First-principles data

rev-vdW-DF2 predicts that YGe₂ [P2₁/m] has a calculated bandgap energy of 0.00 eV. In experiments on YGe2 (Cc (tetragonal), I41/amd), the band gap is 0 eV (a metal, no gap). DFT-HSE06 gives Mg₃Te₂Cl₂ [I2₁3] a calculated bandgap energy of 3.38 eV. HSE06+D3 predicts that Cl [P21/c] (at 3 GPa) has a calculated bandgap energy of 4.08 eV. evGW0@r²SCAN gives rubidium hexachlorozirconate [P-3m1] a calculated bandgap energy of 6.73 eV.